Computed values

According to DFT-PBE, BaO (P4/nmm) (remark: doubtful) has a relative energy (rocksalt phase = 0) of 109.7 meV atom⁻¹. At the DFT-PBEsol level, rock-salt AgCl (Fm-3m) (started as P21/m) (remark: doubtful: it includes the strain energy of another functional's geometry) shows a relative energy (rocksalt phase = 0) of -0.02 meV atom⁻¹.